Within r²SCAN, Cl diffusion along the (10-11)[1-210] symmetric tilt grain boundary in hcp Ru (remark: this method missed its lab check) is found to have a migration energy of the substitutional chlorine–ruthenium vacancy complex along [1-210] of 2.55 eV, a migration energy of the substitutional chlorine–ruthenium vacancy complex along [10-1-2] of 3.09 eV, an Em^[1-210] (Cl interstitial/interstitialcy) of 0.86 eV and an Em^[10-1-2] (Cl interstitial/interstitialcy) of 2.72 eV.